First-principles data

Calculations on FeRhTi4 (P4/mmm) with MS2 yield a reflectance at 589 nm of 60.70 %, a refractive index at 589 nm of 3.881, an extinction coefficient at 589 nm of 3.959, a refractive index at 193 nm of 0.836 and an extinction coefficient at 193 nm of 2.374.
Calculations on Hf2ZrN2 (R3m) (at 2.5 GPa) with r2SCAN-L yield a reflectance at 589 nm of 50.44 %, a refractive index at 589 nm of 2.773, an extinction coefficient at 589 nm of 2.854, a refractive index at 193 nm of 2.297 and an extinction coefficient at 193 nm of 1.963.
Calculations on CuHg2InS4 (Cm) with r²SCAN yield a reflectance at 589 nm of 25.92 %, a refractive index at 589 nm of 2.971, an extinction coefficient at 589 nm of 0.524, a refractive index at 193 nm of 2.029 and an extinction coefficient at 193 nm of 1.415.
Calculations on Ag4Ni5 (I4/mmm) with r²SCAN yield a reflectance at 589 nm of 61.45 %, a refractive index at 589 nm of 2.020, an extinction coefficient at 589 nm of 3.441, a refractive index at 193 nm of 1.196 and an extinction coefficient at 193 nm of 1.492.
With WC, we obtain for Nb3MoRu2 (P4/mmm) (-1.5% uniaxial strain along [001]) a reflectance at 589 nm of 65.80 %, a refractive index at 589 nm of 4.170, an extinction coefficient at 589 nm of 4.694, a refractive index at 193 nm of 0.855 and an extinction coefficient at 193 nm of 3.025.
With GGA-PBEsol, we obtain for cubic inverse perovskite Ca3GeO (+3% (001) biaxial strain) a reflectance at 589 nm of 38.59 %, a refractive index at 589 nm of 3.320, an extinction coefficient at 589 nm of 1.721, a refractive index at 193 nm of 0.927 and an extinction coefficient at 193 nm of 1.606.
Calculations on ordered HgSe0.75S0.25 (Cc) with rev-vdW-DF2 (remark: doubtful: the cells may differ in a second way, such as a distortion that only some of them made, so their differences needn't come from the stated change) yield a reflectance at 589 nm of 41.30 %.
Calculations on Se (R-3m) (at 1.5 GPa) with SCAN+rVV10 (remark: doubtful: the result may have an error that comes from the set-up or the analysis) yield a reflectance at 589 nm of 44.59 %, a refractive index at 589 nm of 2.971 and an extinction coefficient at 589 nm of 2.383. As measured, Se (amorphous) at ambient pressure has a refractive index of 2.45 (at 2000 nm).
Calculations on normal spinel magnesium aluminate with HSE yield a reflectance at 589 nm of 5.808 %, a refractive index at 589 nm of 1.635, an extinction coefficient at 589 nm of 0.000, a refractive index at 193 nm of 1.788 and an extinction coefficient at 193 nm of 0.000. In experiments on it, the refractive index is 1.72 (cubic spinel, ceramic).
Calculations on silver indium telluride (AgInTe2) (Pmc21) with GGA-PBEsol yield a reflectance at 589 nm of 34.49 %, a refractive index at 589 nm of 3.648, an extinction coefficient at 589 nm of 0.820, a refractive index at 193 nm of 1.192 and an extinction coefficient at 193 nm of 2.010. Measurements on AgInTe2 (chalcopyrite, I-42d) find a refractive index of 3.4.
With mBEEF, we obtain for Cr3Ge (Pm-3n) a reflectance at 589 nm of 66.56 %, a refractive index at 589 nm of 4.384, an extinction coefficient at 589 nm of 4.843, a refractive index at 193 nm of 1.699 and an extinction coefficient at 193 nm of 2.039.
With r²SCAN, we obtain for Ag8Ni (I4/mmm) (strained +6.75% in shear between [001] and [100]) a reflectance at 589 nm of 83.00 %, a refractive index at 589 nm of 0.937, an extinction coefficient at 589 nm of 4.277 and an extinction coefficient at 193 nm of 1.397.
With PBEsol+D3(BJ), we obtain for AgAuS2 (C2/m) a reflectance at 589 nm of 55.21 %, a refractive index at 589 nm of 2.276, an extinction coefficient at 589 nm of 3.097, a refractive index at 193 nm of 1.481 and an extinction coefficient at 193 nm of 2.079.
Calculations on Al4Cr3V (P4/mmm) with r²SCAN yield a reflectance at 589 nm of 50.93 %, a refractive index at 589 nm of 3.710, an extinction coefficient at 589 nm of 2.839, a refractive index at 193 nm of 2.449 and an extinction coefficient at 193 nm of 2.006.
Calculations on AlIn3P2Sb2 (P3m1) with LDA yield a reflectance at 589 nm of 42.03 %, a refractive index at 589 nm of 4.400, an extinction coefficient at 589 nm of 1.097, a refractive index at 193 nm of 0.858 and an extinction coefficient at 193 nm of 2.270.
With r²SCAN, we obtain for AgCu5P (P4/mmm) (strained +4.5% in shear between [110] and [001]) a reflectance at 589 nm of 57.96 %, a refractive index at 589 nm of 2.232, an extinction coefficient at 589 nm of 3.285, a refractive index at 193 nm of 1.269 and an extinction coefficient at 193 nm of 1.653.
With revTPSS, we obtain for C2CrMo3N2 (P-6m2) a reflectance at 589 nm of 59.95 %, a refractive index at 589 nm of 3.699, an extinction coefficient at 589 nm of 3.855, a refractive index at 193 nm of 2.316 and an extinction coefficient at 193 nm of 2.437.
Calculations on Cd5S2SeTe2 (I4mm) with GGA-PBEsol yield a reflectance at 589 nm of 30.27 %, a refractive index at 589 nm of 3.345, an extinction coefficient at 589 nm of 0.558, a refractive index at 193 nm of 1.600 and an extinction coefficient at 193 nm of 2.074.
With TM, we obtain for Ag5Nb (P4/mmm) (cell parameters taken from ZrAg5) a reflectance at 589 nm of 65.45 %, a refractive index at 589 nm of 1.779, an extinction coefficient at 589 nm of 3.587, a refractive index at 193 nm of 1.191 and an extinction coefficient at 193 nm of 1.550.
Calculations on CdCu2SnTe4 (Pmm2) with GGA-PBEsol yield a reflectance at 589 nm of 34.58 %, a refractive index at 589 nm of 3.373, an extinction coefficient at 589 nm of 1.224, a refractive index at 193 nm of 1.301 and an extinction coefficient at 193 nm of 2.125.
Calculations on O2Y (P42/mnm) with r²SCAN yield a reflectance at 589 nm of 61.41 %, a refractive index at 589 nm of 0.341, an extinction coefficient at 589 nm of 1.317, a refractive index at 193 nm of 2.020 and an extinction coefficient at 193 nm of 0.035.
Calculations on Au3Lu2Y (P4/mmm) (cell parameters taken from YSc2Au3) with r²SCAN yield a reflectance at 589 nm of 63.38 %, a refractive index at 589 nm of 1.025, an extinction coefficient at 589 nm of 2.664, a refractive index at 193 nm of 1.995 and an extinction coefficient at 193 nm of 1.935.
With SCAN, we obtain for Ti4RuAu (P4/mmm) a reflectance at 589 nm of 59.37 %, a refractive index at 589 nm of 3.929, an extinction coefficient at 589 nm of 3.793, a refractive index at 193 nm of 1.271 and an extinction coefficient at 193 nm of 2.533.
With r²SCAN, we obtain for FePtSc4 (P4/mmm) a reflectance at 589 nm of 51.26 %, a refractive index at 589 nm of 2.261, an extinction coefficient at 589 nm of 2.815, a refractive index at 193 nm of 1.242 and an extinction coefficient at 193 nm of 2.016.